{"formula": "HfO2(010) [Pbca] grown on ZrN(100) [Fm-3m]", "xc": "r2SCAN+rVV10", "remark": "an idealized interface; this method failed its lab check", "clamped-ion inverse interface capacitance [m²/F]": 1.0, "frozen-ion interfacial contribution to the equivalent oxide thickness [Å]": 0.4}